First-principles data

Compound & Symmetry & System & Theory & Specific surface energy [J/m²] \\
\hline
hexagonal triberyllium dinitride(10-10) surface & P6_3/mmc & 7.4 Å slab & PET-OMat-S (machine-learned potential) & 1.65 \\